We ran r2SCAN+rVV10 on Cs5Ti2S6 [C2/c, monoclinic] and found that its mean Cs Bader volume is 40.4 Å^3, its mean Ti Bader volume is 10.9 Å^3 and its mean S Bader volume is 39.1 Å^3.

When TlU3O9 [Cmmm] is calculated with HSE06 hybrid DFT, the calculated minimum direct band gap is 2.80 eV.

When La5Ni2Ga3 [Cmcm, orthorhombic] is calculated with r2SCAN meta-GGA, the heat of formation is -0.53 eV atom⁻¹.

We ran r2SCAN meta-GGA on Hf2Pd3 [Cmcm, orthorhombic] and found that its ε′(633 nm) is 2.5 and its imaginary permittivity ε″ at 633 nm is 8.5.